* uncovered (111) face of copper, N atom (bonded to 2 C and Zr; N-C 1.45 to 1.46 Å, N-Zr 2.08 Å) of intact adsorbed Zr(NEtMe)4, surface concentration Γ = 0.67 nm⁻²: r2SCAN on r2SCAN+rVV10 geometries (remark: the hole is probably overscreened in this small cell; a charge-transfer final state, so the main line may lie higher) atoms-in-molecules (AIM) charge on N with the core vacancy present and its charge counted -1.19 e, number of electrons gained by the adsorbate on core-hole formation from Bader analysis, which overestimates the charge transfer 0.53
* amorphous 1:1:2 indium-gallium-zinc oxide, 18 Ga atoms, pristine, quenched model 7: LAK on r2SCAN geometries (remark: such values missed their lab check; a learned potential made the glass) average magnitude of the ⁷¹Ga quadrupole coupling constant C_Q over all Ga atoms 15.8 MHz, mean gallium-71 quadrupolar coupling magnitude C_Q for the 17 atoms with 4 oxygen nearest neighbours 15.5 MHz
* amorphous 3:2:1 indium-gallium-zinc oxide, H atom (of a hydroxyl; nearest O at 0.968 and 2.75 Å; its O has Zn at 2.20 Å (which has 4 O), In at 2.24 Å (6 O), In at 2.26 Å (5 O)) at interstitial H (charge -1; as a hydroxyl; nearest metals In at 2.6 Å, Zn at 2.6 Å, In at 2.7 Å, Ga at 2.8 Å and Ga at 3.0 Å): LAK on r2SCAN geometries (remark: such values missed their lab check, which had only other elements; a learned potential made the glass; it may ionize in a larger cell; metals trap two of the electrons, and in HSE06 such forms are almost never as stable as charge +1) ²H quadrupolar coupling constant (C_Q) 0.303 MHz, EFG asymmetry parameter η 0.04
* reaction CO* → C* + O* on Al/Co-terminated CoAl(110) precovered with 6.6 O per nm², 0.91 nm² surface supercell: rev-vdW-DF2 (remark: this method missed its lab check on clean surfaces' barriers) activation barrier for the back reaction starting from separately adsorbed products 1.57 eV, TS energy shift, covered minus clean surface, gas-referenced -0.36 eV
* 4H-silicon carbide, complex formed by O on the C site and N on the C site, C h site and C k site, spin polarization 1 μB at q=0, 0 μB at q=-1, metastable atomic arrangement at q=-1: r2SCAN + one-dimensional multiphonon theory with HSE06 coupling (remark: one charge is never the lowest (negative U); one charge would lose its carrier to a band; such values missed their lab check badly, and real capture can be far faster) electron trapping cross-section at 300 K, direct multiphonon mechanism, trap charge 0 before capture 7.7e-18 cm²
* orthorhombic iridium monosilicide (IrSi) (Pnma), vacancy-assisted Rh migration, Ir sublattice, paired with V_Ir, lattice parameters b < a < c, rich limits at the elemental references or the onset of spontaneous vacancy formation, other compounds not considered: RPBE on r2SCAN geometries (remark: the same calculation in r2SCAN missed its lab check; an upper bound; diffusion in real samples may be far faster) Q with thermal equilibrium vacancies (Ir-rich limit) 4.20 eV, Q with thermal equilibrium vacancies (Si-rich limit) 2.87 eV
* amorphous InGaZnO4 of low density (5.53 g/cm³), O atom (bonded to 2 Ga and 1 Zn; 2.56 Å from the defect) at an O vacancy holding two H (charge 0; as two H on metals; the missing O was bonded to 3 In and 1 Ga; nearest metals Ga at 1.9 Å, In at 2.3 Å, In at 2.4 Å, In at 2.8 Å and Zn at 3.3 Å): r2SCAN meta-GGA (remark: not checked against measurements; a learned potential made the glass; includes a lasting rearrangement of the glass; with the core hole its sign may differ) initial-state contribution to the O 1s binding energy shift from the average over O atoms in the defect-free film -0.01 eV, initial-state O 1s core-level binding energy shift relative to the same atom in the defect-free structure -0.27 eV
* Si2N2O (Cmc21), S migration by the interstitial mechanism, path: the lowest for long-range travel along one line, charge 0: DFT (PBEsol) (remark: not checked against measurements) activation energy for migration 0.70 eV
* α-cristobalite SiO₂(101) with a single-silanol density of 4.9 nm⁻², band of the bend of OH bonded to Hf and Si (one mode per cell) at the reacting site after the step O-Hf(NEtMe)(OH)2* + H2O → O-Hf(OH)3* + HNEtMe (earlier: Hf(NEtMe)4 binds at O-H and loses NEtMe as HNEtMe, then H2O replaces the grafted group's NEtMe with OH, releasing HNEtMe (twice)), 1.6 nm² supercell: DFT (PBEsol) (remark: such values missed their lab check in r2SCAN+rVV10; the product may have lower forms) ω_harm 955 cm^-1
* H interstitial near the interface between HfO₂/SiO₂ and Si₀.₅Ge₀.₅(001) strained to Si, 1.3 Å inside the amorphous SiO₂ layer from interface 1, the top (001) Si₀.₅Ge₀.₅ face, coordinated by 1 Si when q = +1 and by 1 Si when q = -1: HSE06 hybrid DFT (remark: one site in one model; one charge is only metastable; its rebonding leaves an atom further out short of a bond; not converged with the cell's size; this method missed its lab check) Et − Ev (+1/-1), Si₀.₅Ge₀.₅ -0.05 eV, depth of the (+1/-1) level below the Si₀.₅Ge₀.₅ conduction band minimum 0.79 eV, thermodynamic charge-state transition energy (+1/-1) measured from the valence band top of amorphous SiO₂ 4.34 eV, trap level (+1/-1) below EC of a-SiO₂ 3.13 eV, thermodynamic charge-state transition energy (+1/-1) measured from the valence band top of amorphous HfO₂ 3.65 eV, trap level (+1/-1) below EC of a-HfO₂ 1.90 eV
* the reaction WF6(g) + 3/2 SiH4(g) → W(s) + 3/2 SiF4(g) + 3 H2(g): CCSD(T) with measured sublimation enthalpies ΔHr at 298 K -6.48 eV
* short-circuited ZrB₂(0001)/Ga₀.₆₇Sc₀.₃₃N(0001)/ZrB₂(0001) capacitor with a wurtzite film and B-terminated electrodes, monodomain layer 8 cation planes thick, lower-fraction cation ordered into zigzag chains, abrupt junctions, ZrB₂ (AlB₂ prototype) strained to be commensurate with the layer: RPBE on r2SCAN+rVV10 geometries (remark: not checked against measurements) out-of-plane internal field E_int in the film (positive if parallel to the polarization) 5.0 MV/cm